Zr₃TiN in Pm3̄m, No. 221 by HSE -> bulk modulus 149 GPa
SrAg₂Zn in R3̄m, No. 166 by GGA-PBEsol -> bulk modulus 46 GPa
GeSiO₄ in Cmmm, No. 65 by GGA-PBEsol -> bulk modulus 262 GPa
Sc₃In₄Si₂ in P6̄2m, No. 189 by GGA-PBEsol -> bulk modulus 78 GPa
NbAg₄ in I4/m, No. 87 by GGA-PBEsol -> bulk modulus 142 GPa
KVTe₃ in C222₁, No. 20 by r²SCAN -> bulk modulus 20 GPa
HgZn₄SeTe₄ in R3m, No. 160 by PET-OMAD-S+D3(BJ) (machine-learned potential) -> bulk modulus 53 GPa
Au₂AgPdIn₂ in C2, No. 5 by MACE-MPA-0 (machine-learned potential) (remark: doubtful: the cells may differ in a second way, such as a distortion that only some of them made, so their differences needn't come from the stated change) -> bulk modulus 98 GPa
CsK₂CeCl₆ in R3, No. 146 by r²SCAN -> bulk modulus 14 GPa
MgScNi in I4mm by PET-OMat-S (machine-learned potential) -> bulk modulus 61 GPa
Ga₄Al₃Sb₇ in R3m, No. 160 by GGA-PBEsol -> bulk modulus 53 GPa
Mg₄IrAuSn₂ in P6̄m2, No. 187 by PET-OMAD-S (machine-learned potential) -> bulk modulus 81 GPa
CdIn₂SnO₆ in R3, No. 146 by GGA-PBEsol -> bulk modulus 157 GPa
ScIrFeGa in F4̄3m, No. 216 by MACE-MPA-0 (machine-learned potential) -> bulk modulus 145 GPa
B₄N₂PAs in R3m, No. 160 by GGA-PBEsol -> bulk modulus 206 GPa
TiHfV₂N₄ in P3m1, No. 156 by PET-OMat-S (machine-learned potential) -> bulk modulus 222 GPa
SrCuIrGe2 in I-4m2 by PET-OMat-S (machine-learned potential) -> bulk modulus 72 GPa
Mg₄Cd₂Te₅Se in P1, No. 1 by SevenNet-0 (machine-learned potential) -> bulk modulus 36 GPa
Ti₆Zn₄AlCd in C2/m, No. 12 by GGA-PBEsol -> bulk modulus 118 GPa
MgAg2GeS4 in I-4 by GGA-PBEsol -> bulk modulus 65 GPa
GaAl₅SbAs₅ in P3m1, No. 156 by SevenNet-l3i5 (machine-learned potential) -> bulk modulus 59 GPa
RbCdAs in P4/nmm, No. 129 by SevenNet-0 (machine-learned potential) -> bulk modulus 12 GPa
TiNb₃S₅Se₃ in P3m1, No. 156 by rVV10 -> bulk modulus 44 GPa
LiGaSe2 in I-42d by SevenNet-l3i5+D3(BJ) (machine-learned potential) -> bulk modulus 39 GPa
Fr₂Ag₂TiTe₄ in C222, No. 21 by GGA-PBEsol -> bulk modulus 22 GPa
Cu₆In₂N in Fm3̄m, No. 225 by HSE -> bulk modulus 107 GPa
Ca₄BiS₂Br in I4/mmm, No. 139 by MACE-MPA-0 (machine-learned potential) -> bulk modulus 42 GPa
Heusler HfPd₂Al by GGA-PBEsol -> bulk modulus 174 GPa
CdHg4Se3Te2 in Imm2 by GGA-PBEsol -> bulk modulus 47 GPa
SrAg2InGe in Imm2 by GGA-PBEsol -> bulk modulus 64 GPa
Hg₅Se₃Te₂ in R3m, No. 160 by PET-OMAD-S (machine-learned potential) -> bulk modulus 45 GPa
GaPOSe₃ in P1, No. 1 by GGA-PBEsol -> bulk modulus 22 GPa